Calculated properties

PET-OMat-S (machine-learned potential) gives a neutral vacant mercury site in Hg4 Pt1 (No. 229) (Hg-rich limit, 25-atom supercell) a defect formation energy of 0.28 eV. PET-OMat-S (machine-learned potential) gives a neutral scandium antisite on the nickel site in half-Heusler ScNiSb (24-atom supercell, referenced to the pure elements) a defect formation energy of 4.23 eV. rev-vdW-DF2 predicts that a neutral vacant tellurium site (6-fold site) in antimony telluride (No. 166) (Te-rich limit, 35-atom supercell) (remark: doubtful: it includes the strain energy of another functional's geometry) has a defect formation energy of 1.67 eV. GGA-PBE gives a neutral vacant aluminum site in Al2 Ba3 Si2 (No. 71) (35-atom supercell, referenced to the pure elements) (remark: doubtful: it includes the strain energy of another functional's geometry) a defect formation energy of 1.40 eV. r²SCAN predicts that a neutral native sodium interstitial in C2 Na2 Pd1 (No. 164) (30-atom supercell, referenced to the pure elements) (remark: doubtful) has a defect formation energy of 0.00 eV. PET-OMAD-S (machine-learned potential) gives neutral hydrogen at an interstitial site in tantalum nitride (No. 164) (N-rich limit, 36-atom supercell) a defect formation energy of 1.33 eV. PET-OMat-S+D3(BJ) (machine-learned potential) predicts that neutral copper at an interstitial site in wurtzite gallium nitride (Ga-rich limit, 36-atom supercell) has a defect formation energy of 4.69 eV. GGA-PBEsol predicts that a neutral vacant selenium site in Cu1 In1 S1 Se1 (No. 25) (32-atom supercell, referenced to the pure elements) has a defect formation energy of 1.77 eV. GGA-PBE predicts that a neutral native cadmium interstitial in Cd1 Mg1 O4 Zn2 (No. 156) (32-atom supercell, referenced to the pure elements) (remark: doubtful: it includes the strain energy of another functional's geometry) has a defect formation energy of 3.60 eV. GGA-PBEsol predicts that a neutral vacant nitrogen site (site 7 of 8) in Ge2 N8 Si3 Zr1 (No. 6) (42-atom supercell, referenced to the pure elements) has a defect formation energy of 3.50 eV. MACE-MPA-0 (machine-learned potential) gives a neutral O interstitial in Pd (Fm-3m) (27-atom cell, from the pure elements) a defect formation energy of 1.25 eV. LDA gives a neutral vacant oxygen site (site 2 of 4) in Ge1 O8 Si3 (No. 47) (36-atom supercell, referenced to the pure elements) (remark: doubtful: it includes the strain energy of another functional's geometry) a defect formation energy of 7.14 eV. GGA-PBEsol gives a neutral vacant rhodium site in O4 Pt1 Rh1 (No. 65) (24-atom supercell, referenced to the pure elements) a defect formation energy of 4.35 eV. r2SCAN+rVV10 predicts that a neutral vacant carbon site (site 1 of 2) in tantalum carbide (No. 186) (Ta-rich limit, 32-atom supercell) (remark: doubtful: it includes the strain energy of another functional's geometry) has a defect formation energy of 1.18 eV. r2SCAN+rVV10 predicts that a neutral S vacancy (site 2 of 3) in HfSnS3Se (P3m1) (24-atom cell, from the pure elements) (remark: doubtful: it includes the strain energy of another functional's geometry) has a defect formation energy of 4.57 eV. MACE-MPA-0 (machine-learned potential) gives a neutral vacant silicon site in β-silicon nitride (No. 176) (Si-rich limit, 42-atom supercell) a defect formation energy of 11.42 eV. MACE-MPA-0 (machine-learned potential) gives a neutral selenium antisite on the sulfur site in Cd2 S1 Se1 (No. 160) (28-atom supercell, referenced to the pure elements) a defect formation energy of -0.01 eV. r2SCAN+D3(BJ) gives a neutral vacant selenium site (site 1 of 3) in S1 Se3 W2 (No. 187) (36-atom supercell, referenced to the pure elements) a defect formation energy of 3.08 eV. PW91 predicts that a neutral vacant zinc site in zinc blende ZnO (Zn-rich limit, 32-atom supercell) (remark: doubtful: it includes the strain energy of another functional's geometry) has a defect formation energy of 5.80 eV. revPBE+D3(BJ) predicts that a neutral Sb-on-Te antisite (site 9 of 9) in BiSb5Te9 (P1) (30-atom cell, from the pure elements) (remark: doubtful: it includes the strain energy of another functional's geometry) has a defect formation energy of 0.82 eV. r²SCAN gives a neutral Ti-on-Zr antisite in ZrTiO4 (Pnc2) (24-atom cell, from the pure elements) (remark: doubtful: it includes the strain energy of another functional's geometry) a defect formation energy of 1.30 eV. LDA predicts that a neutral vacant gallium site in Ga1 In3 Se4 (No. 156) (32-atom supercell, referenced to the pure elements) (remark: doubtful: it includes the strain energy of another functional's geometry) has a defect formation energy of 2.19 eV. GGA-PBEsol gives a neutral vacant silicon site (site 4 of 10) in Ge2 Si5 (No. 160) (Ge-rich limit, 42-atom supercell) (remark: doubtful) a defect formation energy of 3.22 eV. GGA-PBEsol predicts that neutral hydrogen at an interstitial site in C3 Nb2 Ta1 (No. 10) (24-atom supercell, referenced to the pure elements) has a defect formation energy of 1.68 eV.